First-principles data

r2SCAN+rVV10 gives an MFM capacitor at 0 V (ferroelectric: tetragonal P4mm BaTiO₃ (001), both electrodes: V (001)) (17 cation planes thick, ending in TiO2, bcc V strained to fit the film, abrupt single-domain model, planes counted from the interface that the polarization points away from) (remark: not checked against measurements; the electrode is strained by up to 5.9%) a density of states at the Fermi level in cation plane 7 of 0.029 per eV per cation, a density of states at the Fermi level in cation plane 8 of 0.00051 per eV per cation, a density of states at the Fermi level in cation plane 9 of 0.049 per eV per cation, a density of states at the Fermi level in cation plane 10 of 0.00089 per eV per cation, a density of states at the Fermi level in cation plane 11 of 0.090 per eV per cation and a density of states at the Fermi level in cation plane 12 of 0.0016 per eV per cation.
r2SCAN+rVV10 gives the short-circuited Re(0001)/Pca2_1-HfO₂(001)/Re(0001) heterostructure (8 cation planes thick, hcp Re strained to fit the film, abrupt single-domain model, polarization counted from cubic fluorite, planes counted from the interface that the polarization points away from) (remark: not checked against measurements; the electrode is strained by up to 5.3%) a density of states at the Fermi level in cation plane 7 of 0.0050 per eV per cation and a density of states at the Fermi level in cation plane 8 of 0.14 per eV per cation.
r2SCAN+rVV10 gives a shorted capacitor of wurtzite Al0.67Sc0.33N (0001) between Al(111) electrodes (8 cation planes thick, ordered alloy with zigzag chains of the rarer cation, fcc Al strained to fit the film, abrupt single-domain model, with 1/3 F added for each outermost cation at its top interface, polarized toward the top interface, planes counted from the interface that the polarization points away from) (remark: not checked against measurements; an electrode reconstructed) a density of states at the Fermi level in cation plane 7 of 0.0043 per eV per cation and a density of states at the Fermi level in cation plane 8 of 0.052 per eV per cation.
r2SCAN+rVV10 predicts that a shorted capacitor of polar (Pca21) Hf0.5Zr0.5O2 (001) between Mo(110) electrodes (8 cation planes thick, ordered alloy, bcc Mo strained to fit the film, abrupt single-domain model, polarization counted from cubic fluorite, with 1/6 O added for each outermost cation at its top interface, polarized toward the top interface, planes counted from the interface that the polarization points away from) (remark: not checked against measurements) has a density of states at the Fermi level in cation plane 7 of 0.0077 per eV per cation and a density of states at the Fermi level in cation plane 8 of 0.15 per eV per cation.
r2SCAN+rVV10 gives an MFM capacitor at 0 V (ferroelectric: tetragonal P4mm PbTiO₃ (001), both electrodes: Pt (001)) (16 cation planes thick, ending in TiO2 below and PbO above, fcc Pt strained to fit the film, abrupt single-domain model, polarized away from the top interface, planes counted from the interface that the polarization points away from) (remark: not checked against measurements) a density of states at the Fermi level in cation plane 7 of 2.2e-05 per eV per cation, a density of states at the Fermi level in cation plane 8 of 5.5e-06 per eV per cation, a density of states at the Fermi level in cation plane 9 of 2.5e-06 per eV per cation, a density of states at the Fermi level in cation plane 10 of 2.5e-05 per eV per cation, a density of states at the Fermi level in cation plane 11 of 1.1e-05 per eV per cation and a density of states at the Fermi level in cation plane 12 of 0.00050 per eV per cation.
r2SCAN+rVV10 predicts that an IrAl/Hf₀.₅Zr₀.₅O₂/IrAl capacitor (polar Pca2_1 (001) film, (110) electrodes, short-circuited) (8 cation planes thick, ordered alloy, CsCl-type IrAl strained to fit the film, abrupt single-domain model, polarization counted from cubic fluorite, planes counted from the interface that the polarization points away from) (remark: not checked against measurements) has a density of states at the Fermi level in cation plane 7 of 0.0038 per eV per cation and a density of states at the Fermi level in cation plane 8 of 0.058 per eV per cation.
r2SCAN+rVV10 predicts that a wurtzite AlN(0001) thin-film capacitor with its top and bottom W(110) electrodes shorted together (8 cation planes thick, bcc W strained to fit the film, abrupt single-domain model, polarized from bottom to top, with one N moved from the film's outermost layer into the electrode at the top interface, one per 42 Å², neutral cell, planes counted from the interface that the polarization points away from) (remark: not checked against measurements) has a density of states at the Fermi level in cation plane 7 of 0.0042 per eV per cation and a density of states at the Fermi level in cation plane 8 of 0.032 per eV per cation.
r2SCAN+rVV10 predicts that a shorted capacitor of tetragonal (P4mm) KNbO3 (001) between MoO2-ended SrMoO3(001) electrodes (17 cation planes thick, ending in KO, cubic perovskite SrMoO3 strained to fit the film, abrupt single-domain model, planes counted from the interface that the polarization points away from) (remark: not checked against measurements) has a density of states at the Fermi level in cation plane 7 of 0.00025 per eV per cation, a density of states at the Fermi level in cation plane 8 of 0.021 per eV per cation, a density of states at the Fermi level in cation plane 9 of 0.00067 per eV per cation, a density of states at the Fermi level in cation plane 10 of 0.068 per eV per cation, a density of states at the Fermi level in cation plane 11 of 0.0016 per eV per cation and a density of states at the Fermi level in cation plane 12 of 0.15 per eV per cation.
r2SCAN+rVV10 predicts that a TaN/Hf₀.₅Zr₀.₅O₂/TaN capacitor (polar Pca2_1 (001) film, (110) electrodes, short-circuited) (8 cation planes thick, ordered alloy, rock-salt TaN strained to fit the film, abrupt single-domain model, polarization counted from cubic fluorite, planes counted from the interface that the polarization points away from) (remark: not checked against measurements) has a density of states at the Fermi level in cation plane 7 of 0.017 per eV per cation and a density of states at the Fermi level in cation plane 8 of 0.10 per eV per cation.
r2SCAN+rVV10 predicts that (0001)-oriented wurtzite Al₀.₇₅Sc₀.₂₅N between short-circuited carbon-terminated TaC(111) electrodes (8 cation planes thick, ordered alloy with zigzag chains of the rarer cation, rock-salt TaC strained to fit the film, abrupt single-domain model, planes counted from the interface that the polarization points away from) (remark: not checked against measurements) has a density of states at the Fermi level in cation plane 7 of 0.00090 per eV per cation and a density of states at the Fermi level in cation plane 8 of 0.0055 per eV per cation.
r2SCAN+rVV10 predicts that a RuAl/Hf₀.₅Zr₀.₅O₂/RuAl capacitor (polar Pca2_1 (001) film, (110) electrodes, short-circuited) (8 cation planes thick, ordered alloy, CsCl-type RuAl strained to fit the film, abrupt single-domain model, polarization counted from cubic fluorite, polarized from bottom to top, with one O vacancy in the outermost layer at the top interface, one per 79 Å², neutral cell, planes counted from the interface that the polarization points away from) (remark: not checked against measurements) has a density of states at the Fermi level in cation plane 7 of 0.0056 per eV per cation and a density of states at the Fermi level in cation plane 8 of 0.12 per eV per cation.
r2SCAN+rVV10 gives a wurtzite AlN(0001) thin-film capacitor with its top and bottom Mo(111) electrodes shorted together (8 cation planes thick, bcc Mo strained to fit the film, abrupt single-domain model, planes counted from the interface that the polarization points away from) (remark: not checked against measurements; an electrode reconstructed) a density of states at the Fermi level in cation plane 7 of 0.0030 per eV per cation and a density of states at the Fermi level in cation plane 8 of 0.021 per eV per cation.